At the r2SCAN meta-GGA level, TiO2 (space group P3221) shows a relative energy E_rel (reference: P3121 structure) of 0.00 meV/atom. According to rigid-ion Morse (force field), fluorite-type SiO2 (space group Fm-3m) has a relative energy E_rel (reference: P3121 structure) of 1207 meV/atom. At the PET-OMat-S (machine-learned potential) level, FePO4 (space group Cmcm) shows a relative energy E_rel (reference: P3121 structure) of 16.23 meV/atom. At the PBE+D2 level, trigonal Te (space group P3221) shows a relative energy E_rel (reference: P3121 structure) of 0.00 meV/atom. According to PET-OMAD-S (machine-learned potential), HgTe (space group F-43m) has a relative energy E_rel (reference: P3121 structure) of -30.04 meV/atom. At the r2SCAN meta-GGA level, rutile-type BeF2 (remark: doubtful: it includes the strain energy of another functional's geometry) shows a relative energy E_rel (reference: P3121 structure) of 262.9 meV/atom. At the r2SCAN meta-GGA level, low-cristobalite AlPO4 (space group C2221) shows a relative energy E_rel (reference: P3121 structure) of 6.45 meV/atom. According to GGA-PBEsol, tiemannite (HgSe) has a relative energy E_rel (reference: P3121 structure) of -93.84 meV/atom.